Computed values

| crystal | system | method | remark | triplet-to-singlet electronic energy change [eV] |
|---|---|---|---|---|
| gaseous VH(NHMe)3⁻ | triplet, anion of: hydridotris(methylamido)vanadium | B2GP-PLYP-D3(BJ)//ωB97X-D3(BJ) | the singlet is spin-contaminated, so the true gap is probably about twice this | 0.55 |